PBEsol+D3(BJ) run on ordered Cd0.75Zn0.25Se [Pm, monoclinic], +2.4% uniaxial deformation along [100] finished: theoretical lowest direct bandgap = 0.436 eV
TASK run on ordered KTa0.5Nb0.5O3 [P4/mmm, tetragonal], +2% (001) biaxial strain, out-of-plane dimension fixed finished: theoretical lowest direct bandgap = 2.735 eV